r2SCAN molecular dynamics predicts that one impact of a neutral 8 eV He atom on pristine W(100) (normal incidence, impact parameters 0.46 Å to top-layer W and 1.80 Å to W at depth 1.5 Å, slab at 0 K, depth measured from the topmost host atom, positive inward) (remark: one trajectory, not a mean) has a distance of the incident particle from the nearest target atom 20.2 fs into the simulation of 2.15 Å, a distance of the incident particle from the nearest target atom 23.7 fs into the simulation of 2.82 Å, a distance of the incident particle from the nearest target atom 27.2 fs into the simulation of 3.26 Å and a distance of the incident particle from the nearest target atom 30.6 fs into the simulation of 3.71 Å.
r2SCAN molecular dynamics gives one impact of a neutral 14.3 eV Xe atom on pristine Pt(111) (incidence angle 45° from the surface normal, impact parameters 1.71 and 0.47 Å to two top-layer Pt atoms, slab at 0 K, depth measured from the topmost host atom, positive inward) (remark: one trajectory, not a mean) a distance of the incident particle from the nearest target atom 245.1 fs into the simulation of 4.74 Å.
r2SCAN molecular dynamics gives one impact of a neutral 25 eV Ar atom on Br-terminated Si(100)-(2×1) (one Br per dimer atom) (incident along the normal, on a line that passes 0.53 Å from Si 2.5 Å below the top and 1.39 Å from Si 3.8 Å below the top, slab at 0 K, depths below the host's highest atom, negative above it) (remark: one trajectory, not a mean) a distance of the incident particle from the nearest target atom 37.9 fs into the simulation of 2.71 Å, a distance of the incident particle from the nearest target atom 44.1 fs into the simulation of 2.75 Å, a distance of the incident particle from the nearest target atom 64.2 fs into the simulation of 1.64 Å, a distance of the incident particle from the nearest target atom 86.2 fs into the simulation of 2.73 Å, a distance of the incident particle from the nearest target atom 239.2 fs into the simulation of 2.77 Å and a distance of the incident particle from the nearest target atom 356.8 fs into the simulation of 2.76 Å.
r2SCAN molecular dynamics predicts that one impact of a neutral 50 eV Ar atom on clean ($\bar{1}$11) surface of monoclinic HfO$_2$ (incident along the normal, aimed at a point 0.1 Å from the highest atom, which is O, on a line that passes 0.10 Å from O at the top and 1.82 Å from Hf 0.9 Å below the top, slab at 0 K, depths below the host's highest atom, negative above it) (remark: one trajectory, not a mean) has a distance of the incident particle from the nearest target atom 0.8 fs into the simulation of 3.32 Å, a distance of the incident particle from the nearest target atom 5 fs into the simulation of 2.67 Å, a distance of the incident particle from the nearest target atom 9.2 fs into the simulation of 2.03 Å, a distance of the incident particle from the nearest target atom 13.6 fs into the simulation of 1.49 Å, a distance of the incident particle from the nearest target atom 19.2 fs into the simulation of 1.31 Å and a distance of the incident particle from the nearest target atom 20.4 fs into the simulation of 1.35 Å.